First-principles data

crystal & case & functional & remark & result \\
\hline
CH3CH2OH(a) → CH3CHOH(a) + H(a) on the Ru(0001) surface with a preadsorbed chlorine density of 5.9 atoms/nm² & 1.02 nm² surface supercell & rev-vdW-DF2 & this method missed its lab check on clean surfaces' barriers; any barrier to entering the layer is left out & transition-state energy relative to the gas-phase reactant -0.05 eV \\
reaction Ir(Me-amd)(CO)2* → Ir(CO)2* + Me-amd* on Ir(111) precovered with 5.0 C2H5 per nm² & 1.61 nm² cell, Me-amd: N,N'-dimethylacetamidinate & RPBE//rev-vdW-DF2 & the barrier may be far too high, as the path may not begin at the reactant's lowest pose; the saddle has no imaginary mode on a rigid slab; the saddle is mainly another motion than the bond's breaking & transition-state energy relative to the gas-phase reactant 4.26 eV; ETS(covered) − ETS(clean), both relative to the gas phase 4.91 eV \\
reaction Rh(acac)(cod)* → Rh(cod)* + acac* on Rh(111) precovered with 5.7 CO per nm² & 1.57 nm² cell, acac: acetylacetonate, cod: 1,5-cyclooctadiene & RPBE//rev-vdW-DF2 & DFT didn't follow the whole path & transition-state energy relative to the gas-phase reactant 1.38 eV \\
MoO2Br2(a) → MoOBr2(a) + O(a) on the Mo(321) surface with a preadsorbed silicon density of 5.4 atoms/nm² & 1.11 nm² surface supercell & rev-vdW-DF2 & this method missed its lab check on clean surfaces' barriers & transition-state energy relative to the gas-phase reactant -3.71 eV; ETS(covered) − ETS(clean), both relative to the gas phase 2.55 eV \\
SiH3CH3* → SiH2CH3* + H* over Si-terminated CoSi2(111) in the presence of 3.6 CO per nm² & 1.12 nm² surface supercell & RPBE//rev-vdW-DF2 & any barrier to entering the layer is left out & transition-state energy relative to the gas-phase reactant 0.89 eV \\
surface reaction SiH2I2(ads) → SiHI2(ads) + H(ads) on Co/Si-terminated CoSi(100) initially covered with 5.1 I adatoms per nm² & 1.17 nm² surface supercell & rev-vdW-DF2 & this method missed its lab check on clean surfaces' barriers; the layer rearranges into a higher form than its reference, and a lower one may exist; the search may have missed a lower arrangement of the layer; any barrier to entering the layer is left out & transition-state energy relative to the gas-phase reactant -0.05 eV \\
reaction Cu(hfac)(vtms)* → Cu(CF3C(O)CC(CF3)O)(vtms)* + H* on Al-terminated θ-CuAl2(001) precovered with 5.5 C2H5 per nm² & 1.83 nm² cell, hfac: hexafluoroacetylacetonate, vtms: vinyltrimethylsilane, SiC5H12 & r²SCAN+rVV10//rev-vdW-DF2 & the same calculation in rev-vdW-DF2 missed its lab check on clean surfaces' barriers; the surface itself rearranges; the layer rearranges into a higher form than its reference, and a lower one may exist; any barrier to entering the layer is left out & transition-state energy relative to the gas-phase reactant 1.87 eV \\